According to RPBE//rev-vdW-DF2, the reaction AlHCl* → AlCl* + H* on Rh(111) (remark: a bond is so stretched that an adsorbate may be little more than its pieces) has an activation barrier relative to the adsorbed reactant of 0.03 eV.
According to rev-vdW-DF2, ring-opening reaction of cyclo[C(CC)CCCCHCH]* to adsorbed CCHCHC(CC)CC over Ru(101̄1) (remark: this method missed its lab check) has an activation barrier relative to the adsorbed reactant of 0.78 eV.
According to RPBE//rev-vdW-DF2, the reaction H2O* → OH* + H* on Mo(110) precovered with 6.2 Br per nm² (1.12 nm² cell) has an activation barrier relative to the adsorbed reactant of 0.72 eV, an activation energy of the reverse reaction from the separately adsorbed products of 1.65 eV and a transition-state destabilization relative to the clean surface, both energies referenced to the gas (positive = less stable) of 0.29 eV.
According to r2SCAN+rVV10//rev-vdW-DF2, the reaction WO(Cp)* → W(Cp)* + O* on W(110) (remark: the same calculation in rev-vdW-DF2 missed its lab check; the barrier may be too low, as DFT didn't follow the whole path) has an activation barrier relative to the adsorbed reactant of 0.79 eV.